Relaxed structures from a DFT study of interstitial H in amorphous In-Sn-Zn oxide (In:Sn:Zn = 4:1:1)

They can include metastable forms and reference structures, such as a clean host or a free molecule. Learned potentials proposed many of the starting structures, and made any amorphous part.

A periodic cell (HIn40O90Sn10Zn10, charge +1), relaxed in r2SCAN:
151
Lattice="12.619 0 0 0 12.619 0 0 0 12.619" pbc="T T T"
In 11.56 4.823 0.131
O 9.664 7.753 0.078
O 0.406 9.386 0.065
O 3.572 5.933 0.249
Zn 2.487 1.047 0.358
O 11.916 2.725 0.356
O 7.871 10.033 0.501
O 9.496 0.512 0.59
O 3.498 9.904 0.88
In 0.023 11.246 0.944
In 2.602 4.25 1.002
O 6.771 5.101 1.006
O 11.909 6.761 0.952
In 3.964 7.925 1.058
O 9.791 4.636 1.232
O 3.996 0.598 1.454
O 7.112 2.247 1.683
O 4.365 3.369 1.737
O 10.658 10.856 1.731
O 1.843 2.324 1.817
Zn 9.913 7.303 1.916
O 12.07 0.454 2.051
Sn 12.509 2.38 2.283
In 3.681 11.341 2.313
Sn 10.061 0.032 2.493
Sn 6.135 3.996 2.532
In 7.609 10.217 2.576
O 1.358 11.032 2.587
In 0.359 6.685 2.746
O 2.016 5.234 2.774
O 2.225 7.819 2.765
O 8.066 12.315 2.845
O 12.005 4.177 2.892
O 4.911 7.822 2.91
O 5.587 10.701 2.882
Sn 3.701 1.872 3.014
O 9.348 8.973 3.02
O 9.705 1.892 3.325
In 9.812 4.243 3.327
O 12.283 8.632 3.292
O 9.696 6.298 3.487
Sn 7.476 1.554 3.581
O 7.726 3.713 3.839
O 3.055 0.151 3.898
O 5.529 2.116 3.902
Sn 1.461 9.35 3.863
O 5.121 4.998 3.97
In 3.633 6.514 3.957
In 10.871 9.972 4.061
In 0.835 12.484 4.085
O 0.168 1.831 4.239
O 7.166 9.066 4.347
Sn 5.213 9.327 4.334
O 3.278 10.143 4.281
O 10.538 12.081 4.388
In 1.212 4.36 4.507
O 2.853 2.889 4.555
O 12.576 6.094 4.714
In 8.699 7.696 4.664
O 0.165 10.647 4.997
In 10.002 1.357 5.426
O 7.888 1.171 5.534
O 9.908 3.655 5.513
In 4.413 3.832 5.596
O 4.666 7.758 5.612
O 2.837 5.486 5.651
O 1.554 8.371 5.661
O 7.658 6.339 5.784
O 10.387 8.564 5.751
In 3.586 11.854 5.776
O 5.312 10.69 5.911
O 1.537 0.049 6.159
Zn 0.802 1.893 6.191
In 7.966 4.365 6.242
In 12.278 7.56 6.17
O 0.585 3.832 6.412
O 4.414 0.944 6.731
O 6.17 3.434 6.711
O 11.467 1.494 6.814
In 6.345 7.423 7.016
In 3.208 8.429 7.005
In 11.213 4.257 7.062
In 0.609 10.897 7.069
O 7.744 8.975 7.245
In 6.457 1.375 7.308
O 2.696 10.495 7.33
Zn 6.413 10.345 7.455
O 3.539 3.795 7.64
In 1.773 5.264 7.565
O 12.138 6.048 7.704
In 9.764 8.99 7.811
O 12.161 9.152 7.778
O 9.784 11.115 8.037
O 9.198 4.612 8.061
H 10.717 11.414 8.145
Sn 3.314 1.774 8.177
O 1.345 2.005 8.247
O 4.986 8.664 8.183
O 6.61 5.787 8.273
O 8.209 1.82 8.351
O 2.109 7.276 8.353
O 6.652 11.976 8.529
O 12.265 11.971 8.633
Sn 12.037 1.361 8.727
O 11.567 3.323 8.971
In 5.223 4.438 8.975
O 5.079 2.207 9.077
O 9.734 7.375 9.053
Zn 3.272 10.999 9.06
In 8.665 12.551 9.09
Zn 8.27 6.172 9.196
Zn 0.754 8.439 9.176
O 3.124 0.29 9.547
Zn 11.207 6.2 9.532
In 9.45 3.162 9.56
O 1.807 4.771 9.58
O 10.317 1.101 9.837
O 1.335 10.331 9.96
O 4.422 6.119 10.119
In 4.91 8.312 10.276
Zn 12.006 10.807 10.251
O 6.871 9.287 10.352
Zn 1.498 12.57 10.501
O 12.609 7.243 10.589
O 4.289 10.442 10.552
O 0.231 1.427 10.652
In 1.097 3.273 10.694
In 6.248 11.274 10.666
O 10.419 4.954 10.946
In 2.326 6.26 10.901
O 10.641 9.591 10.928
O 5.817 3.837 11.017
O 7.619 6.191 11.112
O 8.254 12.02 11.06
In 4.777 2.06 11.16
O 2.992 8.12 11.347
O 8.739 2.733 11.518
O 5.894 0.478 11.733
O 2.853 2.564 11.757
In 2.36 10.023 11.811
O 11.506 11.896 11.835
In 10.944 1.288 11.859
In 7.724 8.236 11.936
In 5.531 5.67 11.97
Sn 11.573 8.172 12.055
O 1.046 4.778 12.207
In 8.472 4.701 12.31
O 5.662 7.77 12.347
In 9.603 10.92 12.332
O 1.692 12.043 12.361
In 7.648 1.216 12.543

A periodic cell (HIn40O90Sn10Zn10, charge +1), relaxed in HSE06:
151
Lattice="12.619 0 0 0 12.619 0 0 0 12.619" pbc="T T T"
In 11.588 4.83 0.139
O 9.672 7.726 0.082
O 0.392 9.393 0.082
O 11.968 2.736 0.34
O 3.599 5.945 0.276
Zn 2.513 1.028 0.37
O 7.908 10.005 0.52
O 9.507 0.562 0.565
O 3.476 9.892 0.898
O 6.781 5.067 0.993
O 11.924 6.761 0.971
In 0.019 11.254 0.951
In 2.629 4.279 1.058
In 4.001 7.935 1.064
O 9.826 4.579 1.226
O 4.001 0.582 1.481
O 7.116 2.243 1.681
O 10.642 10.88 1.687
O 1.862 2.332 1.817
O 4.369 3.364 1.751
Zn 9.918 7.353 1.94
O 12.037 0.477 2.001
Sn 12.536 2.365 2.278
In 3.703 11.331 2.323
Sn 10.055 0.038 2.47
Sn 6.141 3.985 2.529
In 7.624 10.222 2.579
O 1.356 11.05 2.597
O 2.004 5.259 2.792
In 0.375 6.735 2.756
O 2.226 7.834 2.802
O 8.064 12.322 2.814
O 12.007 4.122 2.942
O 4.896 7.816 2.923
O 5.596 10.671 2.873
Sn 3.716 1.867 3.022
O 9.37 8.998 3.055
O 9.69 1.876 3.338
In 9.814 4.239 3.319
O 12.292 8.677 3.292
O 9.649 6.29 3.469
Sn 7.485 1.554 3.566
O 7.73 3.713 3.822
O 3.097 0.146 3.913
O 5.546 2.113 3.875
Sn 1.467 9.368 3.878
O 5.113 4.993 3.955
In 3.631 6.518 3.97
In 10.882 9.984 4.101
In 0.902 12.472 4.11
O 0.198 1.775 4.214
O 7.164 9.039 4.314
Sn 5.22 9.318 4.331
O 3.287 10.146 4.275
O 10.497 12.059 4.358
O 2.861 2.906 4.537
In 1.2 4.388 4.512
O 12.572 6.13 4.702
In 8.701 7.693 4.668
O 0.174 10.665 5.016
In 9.985 1.331 5.422
O 7.881 1.16 5.513
O 9.888 3.654 5.517
In 4.397 3.852 5.589
O 4.663 7.768 5.618
O 2.828 5.484 5.653
O 1.558 8.388 5.66
O 7.665 6.351 5.803
O 10.392 8.555 5.76
In 3.605 11.838 5.789
O 5.32 10.675 5.898
O 1.579 0.035 6.168
Zn 0.763 1.888 6.173
In 7.945 4.371 6.212
In 12.299 7.576 6.184
O 0.543 3.849 6.392
O 4.422 0.927 6.741
O 6.163 3.427 6.665
O 11.467 1.365 6.782
In 11.169 4.308 7.038
In 6.335 7.429 7.019
In 3.204 8.422 7.011
In 0.626 10.914 7.086
O 7.737 8.97 7.237
In 6.452 1.389 7.297
O 2.704 10.481 7.341
Zn 6.417 10.35 7.451
O 3.522 3.799 7.644
In 1.747 5.238 7.579
O 12.114 6.059 7.695
In 9.75 8.974 7.799
O 12.181 9.165 7.776
O 9.131 4.602 8.057
O 9.802 11.086 8.083
Sn 3.297 1.767 8.152
O 1.333 2.003 8.19
O 4.973 8.648 8.194
H 10.73 11.391 8.165
O 8.209 1.77 8.329
O 6.552 5.799 8.273
O 2.09 7.25 8.314
O 6.663 11.96 8.545
Sn 12.024 1.375 8.703
O 12.3 11.988 8.662
O 11.468 3.299 8.867
O 5.058 2.216 9.044
In 5.172 4.465 8.983
O 9.709 7.37 9.033
Zn 3.258 11 9.082
In 8.671 12.53 9.103
Zn 8.241 6.156 9.182
Zn 0.762 8.424 9.18
O 3.094 0.3 9.522
In 9.408 3.128 9.522
O 1.768 4.776 9.609
Zn 11.19 6.217 9.551
O 10.32 1.103 9.855
O 1.338 10.315 9.979
O 4.409 6.141 10.141
In 4.906 8.326 10.288
Zn 12.003 10.792 10.258
O 6.858 9.287 10.381
Zn 1.471 12.575 10.49
O 0.235 1.479 10.612
O 12.585 7.262 10.606
O 4.298 10.449 10.566
In 6.252 11.277 10.662
In 1.164 3.271 10.775
In 2.356 6.249 10.93
O 5.734 3.861 10.985
O 10.461 4.959 10.973
O 10.639 9.593 10.97
In 4.793 2.049 11.113
O 7.628 6.193 11.122
O 8.256 12.003 11.061
O 2.984 8.124 11.34
O 8.651 2.792 11.46
O 5.926 0.501 11.71
O 2.888 2.514 11.748
In 2.347 10.015 11.828
O 11.525 11.905 11.83
In 10.999 1.284 11.861
In 7.733 8.238 11.94
In 5.55 5.672 11.975
Sn 11.571 8.176 12.076
O 1.098 4.787 12.249
In 8.518 4.73 12.309
In 9.606 10.938 12.33
O 5.674 7.764 12.353
O 1.686 12.043 12.351
In 7.663 1.256 12.532

A periodic cell (HIn40O90Sn10Zn10, charge -1), relaxed in r2SCAN:
151
Lattice="12.619 0 0 0 12.619 0 0 0 12.619" pbc="T T T"
In 11.587 4.834 0.147
O 9.633 7.608 0.115
O 0.424 9.377 0.103
O 3.601 5.951 0.219
Zn 2.429 1.052 0.254
O 11.861 2.75 0.402
O 7.859 10.05 0.488
O 9.494 0.574 0.606
In 2.605 4.27 0.946
O 3.499 9.945 0.85
In 12.602 11.271 0.87
O 6.788 5.116 0.967
O 11.941 6.761 0.97
In 3.988 7.963 1.003
O 9.82 4.694 1.3
O 3.929 0.616 1.393
O 7.117 2.245 1.65
O 4.368 3.385 1.664
O 10.631 10.896 1.694
O 1.837 2.349 1.761
Zn 9.862 7.213 1.948
O 12.062 0.472 2.028
Sn 12.52 2.391 2.284
In 3.671 11.373 2.286
Sn 10.064 0.068 2.508
Sn 6.13 4.004 2.484
In 7.625 10.236 2.558
O 1.333 11.059 2.556
O 2.019 5.266 2.724
In 0.382 6.731 2.747
O 2.24 7.859 2.743
O 5.589 10.736 2.844
Sn 3.675 1.902 2.949
O 12.021 4.174 2.948
O 4.914 7.862 2.872
O 8.08 12.32 2.885
O 9.356 8.971 3.018
O 12.299 8.675 3.267
In 9.823 4.233 3.401
O 9.678 1.85 3.475
Sn 7.474 1.596 3.567
O 9.7 6.302 3.567
O 5.5 2.167 3.829
O 7.708 3.741 3.791
Sn 1.472 9.385 3.848
O 3.058 0.181 3.875
O 5.108 5.022 3.912
In 3.64 6.553 3.924
In 10.883 9.964 4.056
In 0.831 12.485 4.077
O 0.237 1.834 4.205
O 3.283 10.186 4.247
O 7.161 9.087 4.309
Sn 5.213 9.367 4.299
O 10.595 12.039 4.364
O 2.851 2.934 4.492
In 1.217 4.403 4.47
O 12.596 6.15 4.707
In 8.701 7.736 4.702
O 0.212 10.661 5.025
O 7.712 1.256 5.529
O 9.846 3.739 5.537
In 9.854 1.079 5.643
In 4.407 3.852 5.553
O 2.856 5.516 5.613
O 4.659 7.805 5.583
O 1.59 8.359 5.614
O 7.605 6.361 5.748
O 10.399 8.602 5.772
In 3.584 11.895 5.759
O 5.318 10.732 5.867
O 1.527 0.124 6.175
Zn 0.79 1.953 6.157
In 12.305 7.595 6.2
In 7.945 4.4 6.263
O 0.608 3.887 6.374
O 4.377 0.991 6.711
O 6.131 3.496 6.725
O 11.482 1.729 6.804
In 11.21 4.237 7.042
In 6.324 7.449 6.995
In 3.202 8.476 6.99
H 9.425 12.53 7
In 0.614 10.959 7.117
O 7.739 8.997 7.157
In 6.412 1.408 7.329
O 2.718 10.547 7.287
Zn 6.408 10.369 7.416
In 1.783 5.298 7.538
O 3.528 3.818 7.604
O 12.143 6.049 7.69
In 9.733 9.033 7.842
O 12.234 9.179 7.764
O 9.169 4.629 8.079
Sn 3.263 1.78 8.174
O 4.993 8.704 8.161
O 1.33 2.183 8.307
O 6.599 5.824 8.256
O 2.111 7.31 8.328
O 8.073 1.871 8.479
O 6.647 11.988 8.481
Sn 12.033 1.467 8.722
O 9.943 10.854 8.712
O 12.542 12.129 8.75
In 5.204 4.458 8.927
In 8.748 12.518 8.909
O 11.546 3.426 9.015
O 9.746 7.363 9.014
O 5.02 2.213 9.067
Zn 3.265 11.017 9.069
Zn 8.276 6.176 9.173
Zn 0.783 8.509 9.217
O 3.011 0.3 9.523
Zn 11.231 6.218 9.531
In 9.394 3.169 9.554
O 1.851 4.838 9.56
O 10.309 1.157 9.784
O 1.453 10.277 9.899
Zn 11.427 10.9 9.959
O 4.443 6.177 10.087
In 4.951 8.368 10.268
O 6.923 9.314 10.323
Zn 1.26 12.416 10.341
O 4.357 10.478 10.529
In 1.124 3.307 10.615
O 12.612 7.284 10.602
In 6.303 11.332 10.602
O 0.198 1.507 10.682
In 2.351 6.312 10.884
O 5.793 3.865 10.96
O 10.437 5.038 11.001
O 8.262 12.14 11.012
O 7.625 6.206 11.076
O 10.534 9.531 11.105
In 4.761 2.086 11.15
O 3.04 8.151 11.388
O 8.788 2.81 11.547
O 5.881 0.513 11.72
O 2.852 2.621 11.739
O 11.444 11.918 11.731
In 10.933 1.33 11.829
In 2.339 10.054 11.791
In 5.563 5.697 11.923
In 7.786 8.262 11.898
Sn 11.572 8.168 12.11
O 1.049 4.795 12.17
In 8.554 4.806 12.326
O 5.709 7.798 12.325
In 9.549 11.008 12.332
O 1.618 12.064 12.271
In 7.66 1.265 12.471

A periodic cell (HIn40O90Sn10Zn10, charge -1), relaxed in HSE06:
151
Lattice="12.619 0 0 0 12.619 0 0 0 12.619" pbc="T T T"
O 9.649 7.626 0.11
O 0.413 9.394 0.117
In 11.621 4.842 0.206
O 3.639 5.959 0.249
Zn 2.471 1.037 0.278
O 11.96 2.746 0.352
O 7.894 10.027 0.512
O 9.513 0.632 0.587
O 3.487 9.936 0.861
In 12.597 11.289 0.869
In 2.648 4.299 1.015
O 6.81 5.081 0.954
O 11.948 6.782 0.993
In 4.019 7.971 1.006
O 9.847 4.56 1.286
O 3.951 0.601 1.423
O 10.619 10.931 1.635
O 7.135 2.248 1.653
O 4.387 3.378 1.682
O 1.871 2.357 1.77
O 12.04 0.491 2.008
Zn 9.879 7.379 1.965
Sn 12.556 2.381 2.267
In 3.69 11.362 2.294
Sn 10.061 0.075 2.486
Sn 6.149 3.998 2.484
In 7.63 10.259 2.566
O 1.34 11.074 2.559
O 2.024 5.292 2.755
In 0.401 6.769 2.757
O 2.239 7.873 2.774
O 5.592 10.712 2.841
O 12.039 4.143 2.941
O 4.896 7.863 2.885
O 8.08 12.333 2.855
Sn 3.71 1.897 2.965
O 9.373 9.033 3.062
O 12.306 8.706 3.266
In 9.833 4.277 3.388
O 9.67 1.809 3.526
O 9.635 6.34 3.492
Sn 7.511 1.613 3.563
O 5.535 2.166 3.811
O 7.723 3.746 3.779
O 3.107 0.178 3.887
O 5.111 5.024 3.898
In 3.64 6.556 3.936
Sn 1.476 9.4 3.857
In 10.905 9.946 4.127
In 0.905 12.48 4.084
O 0.289 1.803 4.172
O 3.288 10.189 4.243
O 7.156 9.07 4.278
Sn 5.215 9.361 4.299
O 10.553 11.98 4.325
O 2.876 2.953 4.477
In 1.214 4.422 4.48
O 12.593 6.177 4.696
In 8.69 7.734 4.699
O 0.216 10.676 5.029
O 7.706 1.236 5.52
In 4.396 3.886 5.55
O 9.842 3.951 5.503
O 2.849 5.516 5.619
O 4.649 7.82 5.591
O 1.588 8.379 5.616
In 9.803 0.857 5.672
O 7.583 6.39 5.758
O 10.395 8.575 5.795
In 3.599 11.881 5.769
O 5.322 10.721 5.856
Zn 0.723 1.939 6.134
O 1.554 0.095 6.156
In 7.921 4.428 6.218
In 12.326 7.598 6.22
O 0.558 3.904 6.356
O 4.375 0.975 6.726
O 6.125 3.499 6.684
O 11.42 1.619 6.758
In 11.168 4.301 7.019
In 6.303 7.463 7.003
In 3.192 8.47 6.998
H 9.328 12.309 6.967
In 0.639 10.967 7.12
O 7.721 8.996 7.164
In 6.396 1.419 7.298
O 2.734 10.539 7.304
Zn 6.387 10.367 7.429
O 3.507 3.833 7.619
In 1.75 5.265 7.566
O 12.137 6.06 7.698
In 9.701 9.011 7.849
O 12.273 9.19 7.755
O 9.066 4.599 8.085
Sn 3.244 1.785 8.153
O 1.305 2.136 8.177
O 4.971 8.695 8.178
O 6.533 5.853 8.266
O 2.105 7.279 8.304
O 8.072 1.775 8.427
O 6.632 11.959 8.518
Sn 12.015 1.476 8.679
O 9.936 10.82 8.717
O 12.545 12.14 8.74
O 11.429 3.397 8.91
In 5.161 4.486 8.934
In 8.727 12.458 8.937
O 5.004 2.232 9.032
O 9.727 7.336 8.99
Zn 3.257 11.036 9.095
Zn 8.244 6.149 9.168
Zn 0.804 8.507 9.218
O 2.998 0.332 9.517
In 9.332 3.092 9.479
O 1.791 4.818 9.604
Zn 11.226 6.233 9.566
O 10.308 1.127 9.775
O 1.462 10.285 9.918
Zn 11.431 10.908 9.95
O 4.426 6.186 10.117
In 4.941 8.377 10.284
Zn 1.247 12.434 10.342
O 6.905 9.314 10.36
O 4.359 10.484 10.549
O 0.196 1.559 10.612
O 12.613 7.31 10.614
In 6.296 11.331 10.621
In 1.16 3.312 10.755
O 5.742 3.884 10.93
In 2.38 6.293 10.912
O 8.258 12.118 11.031
In 4.777 2.083 11.1
O 10.513 5.079 11.068
O 7.643 6.205 11.096
O 10.557 9.546 11.125
O 3.03 8.149 11.392
O 8.744 2.843 11.478
O 5.912 0.547 11.703
O 2.89 2.587 11.747
O 11.463 11.941 11.717
In 10.961 1.339 11.808
In 2.322 10.046 11.81
In 5.59 5.693 11.933
In 7.786 8.263 11.911
Sn 11.582 8.175 12.113
O 1.107 4.822 12.242
In 8.611 4.817 12.315
O 5.717 7.788 12.33
In 9.56 11.013 12.327
O 1.617 12.072 12.273
In 7.678 1.3 12.472

A periodic cell (HIn40O90Sn10Zn10, charge +1), relaxed in r2SCAN:
151
Lattice="12.619 0 0 0 12.619 0 0 0 12.619" pbc="T T T"
In 11.594 4.865 0.136
O 9.674 7.682 0.062
O 0.456 9.348 0.087
O 12.016 2.75 0.325
O 3.641 5.912 0.361
O 9.542 0.584 0.501
Zn 2.34 1.043 0.467
O 7.879 10.036 0.473
O 3.54 9.928 0.913
In 0.035 11.225 0.862
O 6.827 5.063 1.029
O 11.893 6.795 0.989
In 2.624 4.262 1.115
In 3.982 7.931 1.073
O 9.822 4.598 1.179
O 3.93 0.623 1.471
O 10.653 10.864 1.585
O 7.092 2.197 1.72
O 4.358 3.36 1.876
Zn 9.939 7.386 1.93
O 12.191 0.432 1.971
O 1.77 2.359 1.978
In 3.68 11.36 2.343
Sn 10.137 0.047 2.358
Sn 12.357 2.391 2.359
In 7.63 10.223 2.542
Sn 6.162 3.99 2.558
O 1.313 10.998 2.607
In 0.371 6.704 2.759
O 2.244 7.825 2.773
O 8.17 12.335 2.812
O 12.086 4.276 2.894
O 2.091 5.282 2.879
O 4.933 7.836 2.934
O 5.625 10.767 2.913
O 10.212 2.037 3.009
O 9.384 9.014 3.036
Sn 3.638 1.853 3.074
In 9.831 4.296 3.256
O 12.295 8.636 3.291
O 9.637 6.327 3.456
Sn 7.371 1.456 3.601
O 7.769 3.644 3.828
O 2.991 0.143 3.912
Sn 1.484 9.341 3.876
O 5.474 2.003 3.991
O 5.151 4.954 4.04
In 3.68 6.526 4.005
In 10.898 9.952 4.103
In 0.664 12.405 4.083
O 10.737 12.101 4.218
O 7.189 9.065 4.305
Sn 5.241 9.354 4.344
O 3.303 10.147 4.271
O 12.579 1.772 4.392
In 1.183 4.489 4.556
O 2.766 2.823 4.716
In 8.7 7.705 4.707
O 12.507 6.172 4.767
In 10.311 1.494 5.143
O 0.156 10.543 5.083
O 8.198 1.237 5.378
O 10.011 3.658 5.413
O 4.689 7.775 5.632
In 4.394 3.82 5.676
O 2.869 5.477 5.716
O 1.638 8.329 5.664
O 7.676 6.275 5.778
O 10.385 8.593 5.797
In 3.571 11.841 5.777
O 5.334 10.713 5.911
Zn 1.298 1.978 5.961
In 7.952 4.249 6.131
O 1.511 12.611 6.079
In 12.327 7.664 6.235
O 0.556 3.846 6.398
O 6.179 3.313 6.674
O 4.351 0.906 6.835
O 11.102 0.716 6.934
In 11.185 4.489 6.928
In 6.347 7.361 7.009
In 3.232 8.427 7.064
In 0.666 10.918 7.134
O 7.723 8.947 7.189
H 10.734 12.451 7.167
O 2.761 10.516 7.361
In 6.359 1.339 7.501
Zn 6.361 10.29 7.498
In 1.761 5.238 7.643
O 3.54 3.781 7.741
O 12.192 6.113 7.737
O 12.246 9.184 7.841
In 9.71 9.043 7.853
O 1.352 1.952 7.986
O 9.144 4.607 7.95
O 5.025 8.641 8.21
Sn 3.291 1.757 8.302
O 6.546 5.733 8.28
O 10.028 11.05 8.342
O 8.174 1.763 8.361
O 2.152 7.246 8.426
O 6.663 11.945 8.534
Sn 12.118 1.39 8.644
O 11.425 3.233 8.579
O 0.042 12.07 8.816
O 9.727 7.337 8.986
In 8.734 12.498 9.032
In 5.185 4.434 9.098
Zn 8.261 6.127 9.113
Zn 3.277 11.044 9.135
O 5.08 2.181 9.168
Zn 0.84 8.507 9.263
In 9.448 3.122 9.439
Zn 11.233 6.248 9.554
O 3.06 0.358 9.725
O 1.75 4.721 9.671
O 10.38 1.12 9.789
Zn 11.434 10.898 9.846
O 1.54 10.243 9.954
O 4.415 6.129 10.186
In 4.95 8.317 10.316
O 6.929 9.272 10.332
Zn 1.266 12.371 10.438
O 0.268 1.55 10.567
O 0.013 7.257 10.614
O 4.371 10.444 10.578
In 6.307 11.264 10.699
O 10.543 4.894 10.885
In 2.331 6.285 10.921
O 10.565 9.536 10.941
In 1.133 3.31 10.974
O 8.274 12.062 11.03
O 5.697 3.798 11.119
O 7.627 6.156 11.061
In 4.697 1.977 11.266
O 8.696 2.79 11.415
O 3.062 8.099 11.473
O 11.518 11.885 11.679
O 5.92 0.464 11.782
In 11.039 1.299 11.791
In 2.414 10.033 11.838
In 7.776 8.219 11.906
O 2.853 2.615 11.975
In 5.546 5.663 12.034
Sn 11.592 8.2 12.066
In 8.521 4.721 12.254
O 1.099 4.907 12.337
In 9.598 10.95 12.28
O 1.665 12.056 12.335
O 5.725 7.764 12.371
In 7.679 1.281 12.49

A periodic cell (HIn40O90Sn10Zn10, charge +1), relaxed in HSE06:
151
Lattice="12.619 0 0 0 12.619 0 0 0 12.619" pbc="T T T"
In 11.607 4.865 0.142
O 9.68 7.695 0.077
O 0.442 9.348 0.094
O 12.025 2.752 0.323
O 3.636 5.917 0.362
O 9.561 0.615 0.478
Zn 2.348 1.031 0.477
O 7.906 10.018 0.497
O 3.51 9.919 0.93
In 0.036 11.217 0.87
O 6.82 5.032 1.022
O 11.909 6.792 0.995
In 2.63 4.263 1.14
In 3.991 7.939 1.079
O 9.839 4.582 1.177
O 3.927 0.607 1.49
O 10.647 10.883 1.543
O 7.109 2.196 1.705
O 12.185 0.44 1.934
O 4.355 3.353 1.88
O 1.775 2.36 1.985
Zn 9.95 7.432 1.951
Sn 10.147 0.049 2.334
Sn 12.364 2.382 2.353
In 3.697 11.351 2.353
Sn 6.162 3.969 2.555
In 7.644 10.23 2.551
O 1.306 11.011 2.627
In 0.386 6.745 2.758
O 2.241 7.835 2.796
O 8.184 12.339 2.78
O 12.091 4.245 2.925
O 2.086 5.293 2.88
O 4.91 7.826 2.941
O 5.631 10.738 2.905
O 10.232 2.03 2.995
Sn 3.649 1.845 3.077
O 9.401 9.047 3.076
In 9.84 4.307 3.25
O 12.302 8.672 3.286
O 9.616 6.332 3.447
Sn 7.399 1.461 3.572
O 7.779 3.648 3.805
O 3.02 0.14 3.923
O 5.503 1.999 3.94
Sn 1.488 9.352 3.887
O 5.147 4.939 4.029
In 3.682 6.516 4.007
In 10.911 9.956 4.147
In 0.678 12.396 4.098
O 10.753 12.092 4.184
O 7.181 9.027 4.272
Sn 5.243 9.342 4.337
O 3.31 10.144 4.263
O 12.589 1.743 4.379
In 1.173 4.517 4.554
O 2.784 2.825 4.71
O 12.529 6.212 4.748
In 8.7 7.698 4.71
In 10.332 1.498 5.112
O 0.162 10.552 5.103
O 8.252 1.227 5.311
O 10.012 3.668 5.411
O 4.691 7.777 5.635
In 4.393 3.829 5.674
O 2.872 5.472 5.71
O 1.634 8.352 5.668
O 7.688 6.275 5.799
O 10.386 8.582 5.812
In 3.581 11.835 5.779
Zn 1.304 1.986 5.941
O 5.331 10.701 5.894
In 7.947 4.245 6.113
O 1.53 12.604 6.079
In 12.34 7.663 6.253
O 0.552 3.867 6.387
O 6.186 3.28 6.629
O 11.095 0.749 6.927
O 4.349 0.89 6.861
In 11.17 4.47 6.944
In 6.338 7.357 7.01
In 3.235 8.429 7.056
In 0.69 10.913 7.142
H 10.741 12.483 7.141
O 7.702 8.941 7.182
O 2.773 10.511 7.362
Zn 6.341 10.289 7.496
In 6.324 1.353 7.564
In 1.753 5.235 7.649
O 3.536 3.781 7.74
O 12.168 6.1 7.727
In 9.676 9.028 7.844
O 12.274 9.188 7.841
O 1.339 1.961 7.968
O 9.113 4.567 7.957
O 5.016 8.631 8.216
Sn 3.27 1.753 8.294
O 6.508 5.729 8.275
O 8.166 1.71 8.357
O 2.14 7.238 8.374
O 10.006 11.019 8.35
Sn 12.114 1.391 8.645
O 11.398 3.218 8.582
O 6.653 11.935 8.555
O 0.029 12.076 8.799
O 9.699 7.326 8.959
In 8.732 12.468 9.043
In 5.128 4.474 9.113
Zn 8.237 6.103 9.115
Zn 3.27 11.045 9.148
O 5.043 2.195 9.173
Zn 0.855 8.49 9.268
In 9.417 3.078 9.424
Zn 11.211 6.265 9.564
O 3.029 0.356 9.694
O 1.776 4.735 9.688
O 10.38 1.117 9.806
Zn 11.431 10.877 9.832
O 1.538 10.245 9.966
O 4.414 6.167 10.206
In 4.945 8.334 10.328
O 6.911 9.277 10.373
Zn 1.251 12.363 10.44
O 0.279 1.573 10.55
O 12.613 7.267 10.623
O 4.374 10.45 10.591
In 6.3 11.273 10.702
O 10.544 4.925 10.924
In 1.167 3.311 10.978
In 2.362 6.267 10.977
O 10.568 9.531 10.96
O 8.272 12.041 11.033
O 5.62 3.838 11.098
O 7.627 6.17 11.083
In 4.711 1.999 11.268
O 8.605 2.841 11.367
O 3.05 8.105 11.471
O 11.537 11.873 11.664
O 5.947 0.5 11.757
In 11.097 1.271 11.796
In 2.399 10.027 11.85
In 7.77 8.224 11.93
O 2.863 2.588 11.97
In 5.557 5.676 12.05
Sn 11.589 8.199 12.075
In 8.55 4.744 12.253
O 1.117 4.888 12.347
In 9.603 10.945 12.27
O 1.657 12.046 12.341
O 5.72 7.764 12.39
In 7.703 1.301 12.478
